{"formula": "Co4Al3Fe intermetallic", "sg": "Im-3m, No. 229", "case": "neutral point defect V_Co, 32-atom cell", "xc": "DFT-PBEsol", "DOS near EF (about ±0.4 eV) [states/eV per atom]": 0.566, "spin polarization P close to the Fermi level [%]": 11.08, "net magnetic moment of the simulation cell (spin only) [μB]": 17.04, "maximum local spin moment [μB]": 2.651}